Relaxed structures from a DFT study of the aqueous cleavage of the Si-Si bond of Si(OH)3-Si(SiH3)(GeH3)2 (a cluster model of SiGe) by water; 3 further explicit waters

They can include metastable forms and fragments. Learned potentials proposed many of the starting structures.

The reactants' complex (2 Ge, 20 H, 7 O and 3 Si atoms, singlet), relaxed in B3LYP-D4 in a continuum of water:
32
pbc="F F F"
O -1.006 -1.684 0.274
Si -1.451 -0.116 -0.027
O -2.463 0.355 1.167
O -2.341 0.005 -1.399
Si 0.455 1.244 -0.135
Si -0.21 3.44 -0.601
Ge 1.66 1.231 1.934
Ge 1.978 0.542 -1.844
O -1.581 -0.017 3.681
O -1.126 -1.169 -3.512
O -0.157 -2.215 2.853
O 0.279 -2.878 -1.808
H -0.501 -2.164 -0.431
H -2.155 0.271 2.111
H -1.937 -0.372 -2.226
H -0.916 3.509 -1.909
H -1.137 3.945 0.449
H 0.959 4.358 -0.661
H 0.807 1.788 3.094
H 2.926 2.11 1.819
H 2.111 -0.197 2.309
H 2.487 -0.894 -1.589
H 1.331 0.584 -3.245
H 3.209 1.474 -1.867
H -1.023 -0.814 3.494
H -0.945 0.683 3.896
H -0.473 -0.555 -3.883
H 0.195 -3.841 -1.899
H -0.405 -2.099 1.906
H 0.786 -1.994 2.887
H -0.589 -1.83 -3.019
H 1.234 -2.7 -1.816

The products' complex (2 Ge, 20 H, 7 O and 3 Si atoms, singlet), relaxed in B3LYP-D4 in a continuum of water:
32
pbc="F F F"
O -1.86 -1.117 -0.274
Si -1.069 -2.426 -0.859
O -0.187 -2.075 -2.198
O -0.176 -3.054 0.34
Si 1.561 1.027 0.013
Si 3.499 1.43 -1.24
Ge -0.284 2.22 -0.928
Ge 1.897 1.685 2.291
O 0.31 -1.825 2.653
O -3.43 0.282 -1.919
O -1.626 0.032 2.199
O -2.096 -3.551 -1.468
H -2.446 -0.601 -0.894
H 0.577 -1.488 -2.103
H 1.269 -0.431 -0.025
H 4.666 0.701 -0.673
H 3.809 2.884 -1.232
H 3.322 0.998 -2.652
H 0.102 3.701 -1.129
H -0.683 1.641 -2.302
H -1.514 2.169 0
H 0.559 2.037 2.973
H 2.811 2.925 2.363
H 2.563 0.545 3.092
H 0.025 -2.561 1.185
H 1.189 -1.419 2.695
H -3.808 -0.266 -2.625
H -2.869 0.926 -2.382
H -1.298 0.937 2.087
H -0.325 -1.065 2.597
H -1.745 -0.313 1.282
H -2.744 -3.946 -0.867

An intermediate (2 Ge, 20 H, 7 O and 3 Si atoms, singlet), relaxed in B3LYP-D4 in a continuum of water:
32
pbc="F F F"
O 0.751 0.795 -2.442
Si 0.488 1.403 -0.887
O 2.086 2.026 -0.633
O -0.21 2.906 -0.645
Si 0.554 -0.115 0.915
Si 0.535 1.189 2.86
Ge -1.132 -1.792 1.189
Ge 2.618 -1.334 0.881
O -2.008 -1.474 -2.32
O 0.654 -1.977 -2.668
O -3.046 1.621 0.727
O -1.412 0.918 -1.293
H 1.64 1.003 -2.77
H 2.811 1.385 -0.638
H 0.441 3.57 -0.374
H 1.649 2.177 2.862
H -0.742 1.951 2.961
H 0.66 0.357 4.088
H -2.574 -1.261 1.045
H -1.013 -2.412 2.602
H -0.955 -2.942 0.174
H 2.922 -1.994 2.244
H 2.565 -2.463 -0.175
H 3.814 -0.422 0.521
H -1.091 -1.828 -2.433
H -1.641 0.001 -1.622
H -2.435 -2.071 -1.687
H 1.107 -2.338 -1.89
H -3.237 0.808 1.223
H -2.526 2.162 1.343
H 0.772 -1.001 -2.597
H -2.046 1.153 -0.562

An intermediate (2 Ge, 20 H, 7 O and 3 Si atoms, singlet), relaxed in B3LYP-D4 in a continuum of water:
32
pbc="F F F"
O 3.451 0.816 0.699
Si 2.592 0.62 -0.681
O 3.593 0.972 -1.92
O 1.347 1.662 -0.648
Si -1.72 0.309 -0.378
Si -3.793 1.363 -0.7
Ge -1.23 -0.232 -2.676
Ge -2.523 -1.868 0.281
O 1.13 -2.001 1.672
O 1.964 1.813 2.785
O 0.055 0.182 2.397
O 2.084 -0.946 -0.704
H 4.267 0.317 0.852
H 3.258 0.95 -2.829
H 0.454 1.335 -0.367
H -4.776 0.625 -1.554
H -4.5 1.611 0.595
H -3.646 2.708 -1.336
H 0.012 -1.166 -2.8
H -0.865 1.017 -3.526
H -2.348 -0.96 -3.476
H -3.055 -1.888 1.742
H -3.673 -2.474 -0.575
H -1.399 -2.945 0.254
H 0.416 -2.629 1.468
H 0.816 0.867 2.572
H 2.37 1.688 3.658
H 2.635 1.508 2.13
H -0.435 0.455 1.555
H 0.496 -0.73 2.157
H 1.492 -1.733 0.795
H 1.529 -1.248 -1.443
